Boltzmann equation in PET-OMat, on a structure that the potential relaxed and DFT didn't run on BaNiMn3O8 [R-3m], temperature: 300 finished: wave-like tunneling fraction of κL at 300 K from the Boltzmann transport equation with a machine learning potential = 2.84 %, fractional four-phonon scattering rate Γ4/Γ_tot of heat-carrying phonons at 300 K from the Boltzmann transport equation (BTE) using an ML interatomic potential = 4.8 %, Λ50 at 300 K (phonon BTE, MLIP) = 30.6 nm, lattice thermal conductivity κa at 300 K (Boltzmann transport, ML potential) = 14.20 W/(m K), lattice thermal conductivity along the b axis at 300 K from the Boltzmann transport equation with a machine-learning potential = 14.20 W/(m K), κph ∥ c (300 K, BTE, ML potential) = 5.27 W/(m K)
Boltzmann equation in PET-MAD, on a structure that the potential relaxed and DFT didn't run on HgGa4Sb4Te [R3m], temperature: 300 finished: wave-like tunneling fraction of κL at 300 K from the Boltzmann transport equation with a machine learning potential = 2.26 %, fractional four-phonon scattering rate Γ4/Γ_tot of heat-carrying phonons at 300 K from the Boltzmann transport equation (BTE) using an ML interatomic potential = 20.0 %, Λ50 at 300 K (phonon BTE, MLIP) = 35.5 nm, lattice thermal conductivity κa at 300 K (Boltzmann transport, ML potential) = 5.14 W/(m K), lattice thermal conductivity along the b axis at 300 K from the Boltzmann transport equation with a machine-learning potential = 5.14 W/(m K), κph ∥ c (300 K, BTE, ML potential) = 2.36 W/(m K)
Boltzmann equation in PET-MAD, on a structure that the potential relaxed and DFT didn't run on SnO2 (tin(IV) oxide) [P42/mnm], temperature: 300 finished: wave-like tunneling fraction of κL at 300 K from the Boltzmann transport equation with a machine learning potential = 0.37 %, fractional four-phonon scattering rate Γ4/Γ_tot of heat-carrying phonons at 300 K from the Boltzmann transport equation (BTE) using an ML interatomic potential = 4.1 %, Λ50 at 300 K (phonon BTE, MLIP) = 67.5 nm, lattice thermal conductivity κa at 300 K (Boltzmann transport, ML potential) = 37.61 W/(m K), lattice thermal conductivity along the b axis at 300 K from the Boltzmann transport equation with a machine-learning potential = 37.61 W/(m K), κph ∥ c (300 K, BTE, ML potential) = 59.67 W/(m K); vs experimental value: thermal conductivity 55 W/(m K) (rutile, in the basal plane), thermal conductivity 51.4 W/(m K) (tetragonal, single crystal, along c, 298 K, laser flash)
Boltzmann equation in PET-MAD, on a structure that the potential relaxed and DFT didn't run on TiSi2O6 [P42/mnm], temperature: 300 finished: wave-like tunneling fraction of κL at 300 K from the Boltzmann transport equation with a machine learning potential = 6.51 %, fractional four-phonon scattering rate Γ4/Γ_tot of heat-carrying phonons at 300 K from the Boltzmann transport equation (BTE) using an ML interatomic potential = 4.4 %, Λ50 at 300 K (phonon BTE, MLIP) = 19.7 nm, lattice thermal conductivity κa at 300 K (Boltzmann transport, ML potential) = 14.24 W/(m K), lattice thermal conductivity along the b axis at 300 K from the Boltzmann transport equation with a machine-learning potential = 14.24 W/(m K), κph ∥ c (300 K, BTE, ML potential) = 17.59 W/(m K)
Boltzmann equation in PET-MAD, on a structure that the potential relaxed and DFT didn't run on Cu3V2O8 [P-1], temperature: 300 finished: wave-like tunneling fraction of κL at 300 K from the Boltzmann transport equation with a machine learning potential = 27.51 %, fractional four-phonon scattering rate Γ4/Γ_tot of heat-carrying phonons at 300 K from the Boltzmann transport equation (BTE) using an ML interatomic potential = 14.2 %, Λ50 at 300 K (phonon BTE, MLIP) = 7.3 nm, lattice thermal conductivity κa at 300 K (Boltzmann transport, ML potential) = 2.06 W/(m K), lattice thermal conductivity along the b axis at 300 K from the Boltzmann transport equation with a machine-learning potential = 1.48 W/(m K), κph ∥ c (300 K, BTE, ML potential) = 1.94 W/(m K)
Boltzmann equation in PET-MAD, on a structure that the potential relaxed and DFT didn't run on Ge2Te3 [R-3], temperature: 300 finished: wave-like tunneling fraction of κL at 300 K from the Boltzmann transport equation with a machine learning potential = 7.00 %, fractional four-phonon scattering rate Γ4/Γ_tot of heat-carrying phonons at 300 K from the Boltzmann transport equation (BTE) using an ML interatomic potential = 14.0 %, Λ50 at 300 K (phonon BTE, MLIP) = 16.6 nm, lattice thermal conductivity κa at 300 K (Boltzmann transport, ML potential) = 1.24 W/(m K), lattice thermal conductivity along the b axis at 300 K from the Boltzmann transport equation with a machine-learning potential = 1.24 W/(m K), κph ∥ c (300 K, BTE, ML potential) = 0.30 W/(m K)
Boltzmann equation in PET-MAD, on a structure that the potential relaxed and DFT didn't run on ZnGa2Te4 (zinc gallium telluride) [I-4], temperature: 300, grain: 20 finished: wave-like tunneling fraction of κL at 300 K from the Boltzmann transport equation with a machine learning potential = 1.00 %, fractional four-phonon scattering rate Γ4/Γ_tot of heat-carrying phonons at 300 K from the Boltzmann transport equation (BTE) using an ML interatomic potential = 8.0 %, Λ50 at 300 K (phonon BTE, MLIP) = 99.4 nm, lattice thermal conductivity κa at 300 K (Boltzmann transport, ML potential) = 5.77 W/(m K), lattice thermal conductivity along the b axis at 300 K from the Boltzmann transport equation with a machine-learning potential = 5.77 W/(m K), κph ∥ c (300 K, BTE, ML potential) = 6.76 W/(m K)